DFT results

Ba2Sc2P2N in I4/mmm | r²SCAN (remark: doubtful: it relaxed to a cell whose proportions differ from the given one's by over 8%) | calculated band gap 0.00 eV
ordered NaCaAs0.5P0.5 in P-4m2 | HSE06 | calculated band gap 2.35 eV
AuAlS2 in C2/c | r²SCAN (remark: without LO-TO splitting) | top optical phonon 451 cm-1
BaRh2GeAs in I4mm, biaxial ε∥ = +1.5%, (001) plane | LDA | density of states within about 0.2 eV of the Fermi level 0.535 states/eV per atom